{"compound": "CuAlCr₄S₈", "space_group": "F4̄3m, cubic", "method": "CHGNet 0.3.0 (machine-learned potential)", "volume per atom [Å³/atom]": 17.6}
{"compound": "Sn₂PbSi₅", "space_group": "Cmm2, orthorhombic", "method": "GFN1-xTB (tight binding)", "frequency of the lowest Γ-point optical mode (negative values denote imaginary frequencies) [1/cm]": 37.15}
{"compound": "Hf2WMo2C5", "space_group": "R-3m", "system": "-3% biaxial strain in the (0001) plane", "method": "PBEsol", "calculated electronic band gap [eV]": 0.00}
{"compound": "Pt4GeSi3", "space_group": "Pm", "system": "+1% biaxial strain in the (001) plane, other dimensions held", "method": "PBE", "mean nearest-neighbor separation [Å]": 2.451, "shortest Pt–X distance (X in the first shell) [Å]": 2.422, "maximum first-shell Pt–neighbour separation r_max [Å]": 3.067}